| Crystal | Symmetry | Case | Method | Strain energy Es [meV/atom] | Uniaxial stress (+ tensile, − compressive) [GPa] |
|---|---|---|---|---|---|
| AgBaP | P-6m2, No. 187 | uniaxially strained by -4.5% along [0001] | DFT (PBEsol) | 14.18 | -3.959 |